First-principles data

Calculations on TiC on 2.1 nm HfO2 and 0.7 nm SiO2, oxygen plane with 3 vacant, contact plane with 4 vacant, second plane with 3 N and 1 O with PBEsol interface line-up with HSE06 oxide band edges yield a metal gate EWF of 4.01 eV.

Calculations on trizinc bis(orthophosphate) (Zn3(PO4)2) (space group P-1) with HSE06 yield a calculated min. direct gap of 5.53 eV.

Calculations on KZnP (space group P6_3/mmc) (start: r²SCAN) with GW (G0W0 from r²SCAN) yield a calculated Eg of 2.0 eV.

Calculations on CdSn2Te4 (space group R-3m) with r²SCAN+rVV10 yield a calculated density of 6.63 g/cm^3, an atomization energy per atom of 2.91 eV per atom and a D(EF) of 0.272 per eV per atom.

Calculations on HfO2: polar orthorhombic HfO2 with 1 Si, 1 Y and 1 H added, and 2 Hf removed, structure 419d3b with r²SCAN yield an energy referenced to the starting point of 0.05 eV.

With GGA-PBE, we obtain for the (0001) KW4P5 surface (space group P6_3/mmc) (same facet, different termination) a surface energy per unit area of 1.2 J m-2.

With HSE (33% exact exchange) defect energies with mass action, we obtain for CuGaSe2 containing 10^16.2 Zn atoms/cm³, grown at 580 °C, anion richness 1 (0 = anion-poor, 1 = anion-rich) and copper share 1 a log₁₀ of the charge carried by compensating defects in e per cm³ of 15.68 and a μ − μ_sat of -0.772 eV.

Calculations on the (112) LaNiSnH surface (space group Pnma) (treated as non-magnetic) with r²SCAN+rVV10 yield a surface energy per unit area of 1.2 J m-2.